Computed values

* Ga3Al2Bi3Sb2 (gallium aluminum bismuth antimonide) (No. 5), +2.4% biaxial strain parallel to (001): r2SCAN largest Ga–ligand distance in the first coordination shell 2.780 angstrom, relative change in the (001) interplanar spacing -1.755 %
* Ga4AlP4As (Imm2), -1.6% biaxial strain in the (010) plane: r2SCAN largest Ga–ligand distance in the first coordination shell 2.415 angstrom, relative change in the (010) interplanar spacing 0.910 %
* ZrCu2Ni2Ga intermetallic (No. 44): r2SCAN largest Ga–ligand distance in the first coordination shell 2.992 angstrom
* InGaO3 (Cmc21), -0.75% uniaxial strain along [100]: r2SCAN+D3(BJ) largest Ga–ligand distance in the first coordination shell 1.970 angstrom, ⟨ε⊥⟩ 0.373 %
* Sc2GaP (Cmcm), +0.5% biaxial strain in the (001) plane: r2SCAN largest Ga–ligand distance in the first coordination shell 3.152 angstrom, relative change in the (001) interplanar spacing -0.420 %
* Ga3NP2 (No. 44), +1.6% biaxial strain parallel to (001): PBEsol largest Ga–ligand distance in the first coordination shell 2.353 angstrom, relative change in the (001) interplanar spacing -1.653 %
* ordered GaP0.25Sb0.75 (No. 8), -2.4% biaxial strain parallel to (001): r2SCAN largest Ga–ligand distance in the first coordination shell 2.662 angstrom, relative change in the (001) interplanar spacing 1.647 %
* Ga3AlPAs3 (No. 25), -1.5% biaxial strain parallel to (001): r2SCAN largest Ga–ligand distance in the first coordination shell 2.433 angstrom, relative change in the (001) interplanar spacing 1.315 %
* BiGaO3 (bismuth gallium oxide) (No. 54), -0.75% biaxial strain parallel to (010): r2SCAN largest Ga–ligand distance in the first coordination shell 1.866 angstrom, relative change in the (010) interplanar spacing 0.618 %
* GaAlAsSb (Pmm2), -1.5% biaxial strain in the (001) plane: r2SCAN largest Ga–ligand distance in the first coordination shell 2.607 angstrom, relative change in the (001) interplanar spacing 1.325 %
* ordered Ga0.2Al0.8N (No. 71), ε_[010] = -1.5%, uniaxial: r2SCAN largest Ga–ligand distance in the first coordination shell 2.093 angstrom, ⟨ε⊥⟩ 0.458 %
* LaGaSe2 (lanthanum gallium selenide) (No. 4), +2% biaxial strain parallel to (001): HSE06 largest Ga–ligand distance in the first coordination shell 3.397 angstrom, relative change in the (001) interplanar spacing -0.927 %